Q: What does PBE+D3(BJ) give for ScTaSe2Te2 (P3m1)?
A: The cell volume per atom is 24.9 Å³/atom.